Cleavage through a sheet of Ta on Ru sites in the (0001) plane of Ru (P63/mmc) (7.9 Ta per nm² or 1 per 2 primitive cells of the plane, neutral cell, cut between atomic planes 2.13 Å apart) was studied in r2SCAN+rVV10 on r2SCAN geometries (remark: the same calculation in r2SCAN missed its lab check), where its change in relaxed work of separation per Ta atom (bulk-to-surface segregation energy, negative if embrittling) equals -0.12 eV and its relative shift of the relaxed separation work from the pure-crystal value equals -2.3 %.